DFT results

According to HSE06 on r2SCAN+rVV10 geometries, perovskite SrTiO3 with 1 In for Ti and 1 Nb for Ti in 8 formula units (lowest arrangement found, stress-free, space group P1) (remark: not checked against measurements) has a calculated bandgap energy of 3.4 eV.

According to r2SCAN ΔSCF on r2SCAN+rVV10 geometries, a Si atom (in SiH3; bonded to 3 H, and to O of the surface) of the adsorbed product of the step O-H* + SiH3(NiPr2) → O-SiH3* + HNiPr2 on hydroxylated m-ZrO2(-111) surface with terminal OH, bridging OH and H2O coverages of 2.3, 2.3 and 2.3 nm⁻² (adsorption density 0.75 nm⁻²) (remark: its lab check passed, but had no case like this; the product may have lower forms) has an EB(Si 2p3/2) (adsorbate-free surface E_vac = 0, calibrated to one experimental line) of 106.05 eV.

At the HSE06-D3(BJ)//r2SCAN+rVV10 level, the etch reaction PdCl2(s) + 2 CH3CN(g) → PdCl2(CH3CN)2(g) of PdCl2(s) (Pnnm) (remark: only r2SCAN+rVV10 has a lab check's verdict) shows a net reaction energy per atom removed of 0.27 eV.

According to r2SCAN+rVV10//rev-vdW-DF2, CH3CH2I* dissociation to C2H5* + I* on O/Ru(0001) with 9.8 O atoms/nm² (supercell area of 1.02 nm²) (remark: the same calculation in rev-vdW-DF2 missed its lab check on clean surfaces' barriers; the layer rearranges into a higher form than its reference, and a lower one may exist; a structure isn't fully relaxed) has a reverse reaction barrier with respect to separately adsorbed products of 1.41 eV.

According to DD-r2SCAN, N on O's site in alpha-quartz GeO2 (P3121) (net spin 2 μB at charge +1 and 1 μB at charge 0) (remark: the same atoms are lower as another defect) has a transition level ε(0/1+) measured from the VBM of 2.71 eV and a transition level ε(0/1+) measured down from the CBM of 5.11 eV.

According to HSE06, Gd on Al's site in Al8SbAs7 (F-43m) (an ordered alloy, on the 16e site with 4 As neighbours at a mean 2.48 Å) has an only stable charge state q of 0.00 e.

At the BEEF-vdW on rev-vdW-DF2 geometries level, an ordered monolayer of the carboxylic acid C13H23F3O2 (R-COOH → RCOO* + ½ H2, R = 12,12,12-trifluorododecyl) on bare Ta(110) substrate (1-molecule cell, 3.26 molecules/nm²) (remark: not checked against measurements; a carboxylate has bent over, and binds through its carbon too) shows a SAM formation energy per molecule vs the unfunctionalized surface and gas-phase precursor (negative if exothermic) of -4.11 eV.

At the r²SCAN level, antipolar orthorhombic (Pbca) HfO2 with Y on 6.25% of the cation sites and compensating vacancies on 1.56% of the O sites (clamped to the polar phase's (001) plane at -1% biaxial strain, in its own lowest orientation, one quasi-random Hf30Y2O63 cell) (remark: not checked against measurements) shows a shortest cell edge in the pseudocubic setting of 4.995 Å, a bpc (apc ≤ bpc ≤ cpc) of 5.113 Å and a longest pseudocubic lattice parameter of 5.208 Å.

According to r2SCAN+rVV10, the etch step (*Ge)3Ge(OH) + H2O(g) + H2O(g) → (*Ge)2Ge(OH)2 + *GeH + H2O(g) (H2O breaking the Ge-Ge back bond, with a second H2O as the proton's relay) on Ge(111), with one H on each top Ge atom (1.25 nm² cell) (remark: its k-points omit Γ, so the gap may be too wide) has a calculated pre-reaction bandgap of the thin slab with surface states of 1.48 eV, a calculated thin-slab bandgap (transition state, surface states included) of 1.43 eV and a calculated HOMO–LUMO gap of the thin slab after the step (including surface states, any gaseous product removed) of 1.55 eV.

According to ωB97M-V//ωB97X-D3(BJ), the protolytic elimination of HCl from NbH2Cl3 + H2 to form NbH3Cl2 in the gas phase (remark: this method missed its lab check on transition metals' reaction enthalpies) has a ΔrH(298 K) of 110.9 kJ mol⁻¹, a molar Gibbs energy change on reaction at 100 °C and a pressure of 1 bar of 104.4 kJ mol⁻¹, a molar Gibbs energy change on reaction at 200 °C and a pressure of 1 bar of 102.5 kJ mol⁻¹, a molar Gibbs energy change on reaction at 300 °C and a pressure of 1 bar of 100.8 kJ mol⁻¹ and a molar Gibbs energy change on reaction at 400 °C and a pressure of 1 bar of 99.1 kJ mol⁻¹.

According to r²SCAN, Ga diffusing by the vacancy mechanism in tetragonal Al3Ru2 (I4/mmm, No. 139) (substitutional on the Ru site, paired with V_Ru) (remark: not checked against measurements) has a solute–vacancy binding energy (positive = attractive) of 0.46 eV.

According to r²SCAN, a Ge2Si≡Si• center near the interface of HfO2/SiO2 with Si0.75Ge0.25(001) coherently strained to Si (0.6 Å into the Si0.75Ge0.25 from interface 4, the lower (001) face of Si0.75Ge0.25 against SiO2, total charge 0, reaction: Si• + H2 → Si-H + H) (remark: one path at one site in one model; an end point may not be fully relaxed; the same calculation in HSE06 missed its lab check) has a reaction energy at infinite separation of reactants and products of 1.32 eV.

At the TASK level, N on O's site near the interface of amorphous SiO2 on amorphous InGaZnO4 (6.5 Å into the amorphous InGaZnO4 from interface 1, at a site bonded to 1 Ga + 1 In + 1 Zn) (remark: one site in one model; shallow levels aren't counted; includes a wider rearrangement of the stack; a lower state of another sort isn't counted; a more oxidized form may be more stable) shows a stable charge state at the a-InGaZnO4 VBM of 5 e and a charge state of lowest formation energy at the conduction band minimum of amorphous InGaZnO4 of -1 e.

According to LAK ΔSCF on r2SCAN geometries, an O atom (neighbours In at 2.17 Å (which has 6 O), In at 2.18 Å (4 O), In at 2.21 Å (6 O), In at 2.25 Å (5 O); 2.41 Å from the defect) at an O vacancy (charge 0; the missing O was bonded to 4 In; nearest metals In at 1.9 Å, In at 1.9 Å, In at 2.3 Å, In at 2.4 Å and In at 3.8 Å) in amorphous ternary oxide containing indium and zinc in a mole ratio of 5 to 1 (remark: not checked against measurements; a learned potential made the glass; it may ionize in a larger cell) has an O 1s core-level shift (CLS) from the mean O binding energy in the pristine film of 0.35 eV.

According to HSE06 ΔSCF on r2SCAN+rVV10 geometries, a surface Ga atom (bonded to 3 N, and to N of the adsorbate; 0.1 Å below the adsorbate-free surface's top heavy atom; one of 2 alike) beside intact adsorbed N2H4 on pristine GaN (10-10) facet (adsorption density 1.01 nm⁻²) (remark: its lab check passed, but had no case like this) has a ΔEB(Ga 2p3/2) relative to the substrate line of 0.46 eV.

According to HSE06 on r2SCAN+rVV10 geometries, Y-doped wurtzite AlN with Y on 8.33% of cation sites (film orientation (0001), biaxial strain +3%, one Al44Y4N48 SQS, switching path: uniform, via layered hexagonal) (remark: not checked against measurements) has a ferroelectric switching barrier of 204.5 meV per formula unit.

According to RPBE at r2SCAN's lattice, a defect pair of O substituting for N and B substituting for Al in wurtzite aluminum nitride (charge -1, C1 but nearly Cs symmetry, local vibrational mode: the only one, in a phonon gap) (remark: its lab check passed, but had no case like this) has a harmonic wavenumber ν̃ of 607 cm⁻¹.

According to rev-vdW-DF2 on r2SCAN+rVV10 geometries, one rhenium atom on an unsupported 1H-WS2 monolayer with two neighbouring sulfur vacancies on the upper side (remark: not checked against measurements; from below, a trap on the path costs more to leave; assumes that the spin changes freely) has a top-to-bottom penetration barrier (Eb) from the as-landed adsorbed state of 3.41 eV and an activation energy for passing through the sheet from below, starting from the landing site of 2.39 eV.

At the r2SCAN+rVV10 level, a surface N atom (bonded to H and 3 Ti, and to Si of the adsorbate; donating an H bond to I; 0.2 Å above the adsorbate-free surface's top heavy atom; one of 2 alike) beside reacted SiH2I2 (split into SiH2 (on N) and 2 × I (with no bond to the surface)) on TiN(111) with a complete NH monolayer at the would-be N positions (adsorption density 1.08 nm⁻²) (remark: an idealized termination; other products may be lower) shows a bond distance R(N–H) of 1.06 Å, a smallest bonded N–Ti distance of 2.13 Å, a maximum N–Ti bond length of 2.34 Å, a N(surface)-Si(adsorbate) bond distance of 1.79 Å and a H-bond distance between its own H and the accepting I atom of 2.45 Å.

According to r2SCAN+rVV10, NbN(100), bare before modification, with each of 5.2 N per nm² replaced by 3 F (0.78 nm² supercell) (remark: a rebuilt layer, which a real surface needn't reach; the slab may be too thin) has a number of cleaved back bonds in the supercell of 6.

At the LC-ωPBE-D3(BJ)/SMD//B3LYP-D4 with no outer waters level, the aqueous conversion of [La(C2H7O7P2)(H2O)7]²⁺ (capped square antiprismatic, singlet, ligand bound by 2 phosphoryl O, protonated at alcohol O and phosphoryl O ×3) to [La(C2H7O7P2)(H2O)6]²⁺ (dodecahedral, singlet, ligand bound by 2 phosphoryl O, protonated at alcohol O and phosphoryl O ×3) (balanced by liquid water; ligand, in any protonation state: 1-hydroxyethane-1,1-diphosphonate) (remark: not checked against measurements) shows a Gibbs energy change under standard-state conditions at 25 °C of 1.0 kJ mol⁻¹.

At the harmonic transition-state theory on RPBE//rev-vdW-DF2 level, the reaction SiH2Cl2* → SiHCl2* + H* on Si-terminated IrSi(011) (axes b < a < c) precovered with 10.2 F per nm² (1.57 nm² cell) (remark: the layer has a lower arrangement that the search missed; the surface itself rearranges; counts from the reactant's rearranged layer; the search may have missed a lower arrangement of the layer; may include a further rebuilding of the surface) shows a log10 of the reactive sticking probability at 300 °C, assuming no blocking by the layer of -18.4.

At the HSE06 on r2SCAN geometries level, an O atom (bonded to 1 In and 2 Ga; 2.69 Å from the defect) at an O vacancy holding one H (charge -1; as H on metal; the missing O was bonded to 1 In and 2 Ga; nearest metals Ga at 1.6 Å, Ga at 2.0 Å, In at 2.2 Å, Ga at 3.3 Å and Ga at 3.3 Å) in amorphous ternary oxide containing indium and gallium in a mole ratio of 1 to 5 (remark: such values missed their lab check; a learned potential made the glass; metals trap two of the electrons, and in HSE06 such forms are almost never as stable as charge +1) shows a nuclear quadrupole coupling constant C_Q of ¹⁷O of 4.08 MHz.

According to HSE06 on r2SCAN geometries, an O atom (bonded to 3 In and 1 Ga; to 3 In without the defect; 3.52 Å from the defect) at interstitial H (charge +1; as a hydroxyl; nearest metals Ga at 2.4 Å, In at 2.6 Å, In at 2.8 Å, In at 2.9 Å and Zn at 3.2 Å) in amorphous 10:1:1 indium-gallium-zinc oxide (remark: such values missed their lab check; a learned potential made the glass; includes a lasting rearrangement of the glass) has a nuclear quadrupole coupling constant C_Q of ¹⁷O of -2.16 MHz.